Simulation summary

## BaLaI4 (space group C2/c)
hybrid DFT (HSE06) results
theoretical energy band gap: 0.0 eV

## CdF$_6$HgLi (space group P312)
hybrid DFT (HSE06) results
theoretical energy band gap: 0.6 eV

## KLiIrBr6 (space group P-31c)
hybrid DFT (HSE06) results
theoretical energy band gap: 1.0 eV

## O$_5$PaPt (space group C2/c)
hybrid DFT (HSE06) results
theoretical energy band gap: 0.0 eV

## O$_8$P$_2$PaRa (space group C2/c)
hybrid DFT (HSE06) results
theoretical energy band gap: 3.4 eV

## F$_6$MnSrZn (space group P312)
hybrid DFT (HSE06) results
theoretical energy band gap: 4.8 eV

## LiTl2VBr6 (space group P-1)
hybrid DFT (HSE06) results
theoretical energy band gap: 2.6 eV

## Se2S (space group C2)
hybrid DFT (HSE06) results
theoretical energy band gap: 2.0 eV